Simulation summary

V_O with added H near the a-ZrO2/a-Al2O3 interface, 0.6 Å into the amorphous ZrO2 from interface 1 by r2SCAN meta-GGA (remark: one site in one model; a metastable level in HSE06; the passivant doesn't stay bonded at the defect; a nearby site is lower; a lower state of another sort isn't counted; includes a wider rearrangement of the stack; its depth differs with its charge; the same calculation in HSE06 missed its lab check) => Fermi level above the amorphous ZrO2 VBM at which charge states +2 and +1 have equal formation energy 1.16 eV